Calculations on InScN$_2$ (P4/mmm, tetragonal) with PBE yield an energy relative to the ordered Amm2 structure of 17.48 meV/atom.

With PBE, we obtain for TaPb$_2$ScO$_6$ (Pmm2, orthorhombic) (ordered, space group Pmm2, 67% unlike pairs) (remark: doubtful: it includes the strain energy of another functional's geometry) an energy relative to the ordered Amm2 structure of -1.253 meV/atom.